DFT results

compound & system & theory & remark & lg(k$_{des}$/s⁻¹) for gaseous product desorption, T = 250 °C \\
\hline
amorphous SiO2 with 4.1 OH per nm² & reaction O-H* + SiMe2Cl2 → O-SiMe2Cl* + HCl (SiMe2Cl2 = dichlorodimethylsilane), 1.45 nm² cell, gas at 10 Pa & transition-state theory on optB88-vdW//r2SCAN+rVV10 & not checked against measurements; one patch of a glass that a learned potential made; the reference surface relaxed to a lower form; the slab has a lower form & 13.0 \\